Simulation summary

Within HSE, the (010) Hg₃S₂Se surface (space group Cm) (12.6 Å film) is found to have a calculated lowest direct bandgap of 1.103 eV.